- hexagonal tantalum diboride, -3.6% uniaxial strain along [11-20]: DFT (PBE) electronic density of states near the Fermi level (within about 0.2 eV) 0.344 states/eV per atom, average vF 8.401 10⁵ m/s, strain energy Es 21.09 meV atom⁻¹, uniaxial stress (tension positive) -20.35 GPa
- antifluorite Rb2Se [Fm-3m], -2.25% biaxial strain in the (001) plane: revTPSS strain energy Es 3.942 meV atom⁻¹, mean biaxial stress (tension positive) -0.639 GPa